crystal; symmetry; system; method; remark; migration energy at +2% biaxial strain in the (001) plane for the most favorable orientation [eV]
zinc-blende GaP; #216; interstitial germanium diffusion, path: the lowest for long-range travel, charge +2; r²SCAN; "a rival form or path lies close; it may have changed its form; not checked against measurements"; 1.127